Calculated properties

crystal, symmetry, system, method, remark, specific surface energy [J/m²]
Cs2Ba(TeO3)2, R-3m, (11-20) surface, r2SCAN, -, 0.13
cubic perovskite BaNbO3(211) surface, -, -, r2SCAN+rVV10, -, 1.75
BaAg2F4(103) surface, I41/a, -, r2SCAN, perhaps lowered by a distortion, 0.41
Fe7Co4Ga(20-1) surface, P-1, -, r2SCAN, -, 2.42